Computed values

formula & space group & case & method & remark & γ$_{surf}$ [J/m^2] & measured \\
\hline
WTi$_4$(0 1 0) & #11 & d$_{slab}$ = 4.6 Å & DFT (PBEsol) & - & 2.17 & - \\
GaNi$_7$P$_2$(1 0 0) & #139 & d$_{slab}$ = 5.4 Å & r2SCAN meta-GGA & - & 1.86 & - \\
ZnGeO$_3$ (zinc metagermanate) & #62 & (0 0 1) facet, d$_{slab}$ = 7.5 Å & DFT-LDA & doubtful: it includes the strain energy of another functional's geometry & 1.74 & - \\
Co4Ni3 & Immm & (100) surface, 4.9 Å film & r2SCAN meta-GGA & - & 2.54 & - \\
GaNi$_8$Pt$_2$(1 0 0) & #12 & d$_{slab}$ = 12.3 Å & HSE06 hybrid DFT & doubtful: it includes the strain energy of another functional's geometry & 1.74 & - \\
Ag$_5$Pd$_2$(0 0 1) & #15 & d$_{slab}$ = 3.7 Å & DFT (PBEsol) & - & 1.48 & - \\
GaFe$_5$Ti$_4$(1 0 1) & #123 & d$_{slab}$ = 8.6 Å & DFT (PBEsol) & - & 3.04 & - \\
AlFe$_3$Si$_2$(1 1 0) & #123 & d$_{slab}$ = 7.8 Å & DFT (PBEsol) & - & 2.43 & - \\
Cu$_2$Ag$_5$(11-20) & #166 & d$_{slab}$ = 7.0 Å & EAM (force field) & - & 1.16 & - \\
δ-Al$_3$Pd$_2$(11-20) & - & d$_{slab}$ = 4.2 Å & optPBE-vdW & - & 1.36 & - \\
ZnCu$_2$Zr(1 1 0) & #225 & d$_{slab}$ = 4.3 Å & HSE12s & doubtful: it includes the strain energy of another functional's geometry & 1.50 & - \\
Zr5Fe4Co & P4/mmm & (101) surface, 9.2 Å film & HSE06 hybrid DFT & doubtful: it includes the strain energy of another functional's geometry & 1.89 & - \\
Mo$_2$Ta$_2$C$_3$(0 0 1) & #12 & d$_{slab}$ = 5.2 Å & r2SCAN meta-GGA & - & 2.32 & - \\
ZnAgMg$_2$Ba(1 0 0) & #107 & d$_{slab}$ = 6.8 Å & HSE06 hybrid DFT & doubtful: it includes the strain energy of another functional's geometry & 0.63 & - \\
CrIr2Rh & I4/mmm & (100) surface, 3.8 Å film & DFT (PBEsol) & - & 3.21 & - \\
Nb4InTe4Se4 & F-43m & (001) surface, 11.0 Å film & r2SCAN meta-GGA & - & 0.20 & - \\
GaPtZrLi(1 1 0) & #216 & d$_{slab}$ = 6.7 Å & DFT (PBEsol) & - & 1.79 & - \\
RhV$_4$(0 1 0) & #12 & d$_{slab}$ = 6.2 Å & HSE06 hybrid DFT & doubtful: it includes the strain energy of another functional's geometry & 2.93 & - \\
HfMg$_2$O$_4$(1 0 0) & #12 & d$_{slab}$ = 5.3 Å & SevenNet-0 (machine-learned potential) & - & 0.68 & - \\
ordered Ga$_{0.8}$Al$_{0.2}$P$_{0.6}$Sb$_{0.4}$(0 1 0) & #8 & d$_{slab}$ = 4.0 Å & HSEsol+SOC & doubtful: it includes the strain energy of another functional's geometry & 0.60 & - \\
PdMo$_2$V$_3$(1 1 0) & #123 & d$_{slab}$ = 8.7 Å & DFT (PBEsol) & - & 2.60 & - \\
Co (cobalt metal) & #166 & (0001) facet, d$_{slab}$ = 6.7 Å & DFT (PBEsol) & - & 2.59 & Co (Fm-3m): mean surface energy = 2.282 J/m² (high temperature, near melting point) \\
Al$_2$Fe$_2$La$_2$C(0 1 0) & #12 & d$_{slab}$ = 10.5 Å & DFT (PBEsol) & - & 1.72 & - \\
Mg3Y3Rh2Zn & P-62m & (10-10) surface, 6.4 Å film & r2SCAN meta-GGA & - & 1.24 & - \\